DFT results

When the (0001) surface of MnNiP (space group P-62m) (ending in Ni3P2 over Mn3P and, on the other side, ending in Mn3P over Ni3P2) is calculated with DFT-r2SCAN, the mean surface energy is 1.69 J/m² and the mean tensile surface stress averaged over directions is 0.8 N/m.